Calculated properties

the (111) cubic strontium chloride surface (8.0 Å thin film) was studied in GGA-PBEsol, where its E$_{surf}$ equals 0.20 J/m2.
tetragonal LaSiGeNbO$_{8}$ [No. 119] was studied in GGA-PBEsol, where its mean atomic volume equals 12.3 Å^3/atom.
Within revPBE, the (0001) surface of Sc2O3 [R-3c] (9.4 Å film) (remark: doubtful: it includes the strain energy of another functional's geometry) is found to have an E$_{surf}$ of 1.29 J/m2.
Within GGA-PBE, Ag substituting for Ni in NiZnSb [F-43m] (1 in 8) (remark: doubtful: it includes the strain energy of another functional's geometry) is found to have a substitutional energy of 1.00 eV.
A sheet of InGaTe2 was studied in HSE, where its E$_{vac}$ − E$_{VBM}$ equals 5.69 eV.
A Hg$_{\mathrm{Ga}}$ center in monoclinic K$_{2}$NaGaAs$_{2}$ [No. 15] (substitution level 1/4) was studied in MACE-MPA-0+D3(BJ) (machine-learned potential), where its substitutional energy equals 1.11 eV.
Within GGA-PBE, rhombohedral AlIn$_{3}$O$_{6}$ [No. 146] is found to have an electron effective mass of 0.19 m_e.
the (11-20) rhombohedral Hf$_{3}$NbC$_{4}$ surface [No. 166] (6.5 Å thin film) was studied in GGA-PBE, where its avg. NN distance r$_{NN}$ equals 2.137 Å, its film thickness (nucleus to nucleus) equals 4.724 Å and its shortest interatomic distance equals 2.063 Å.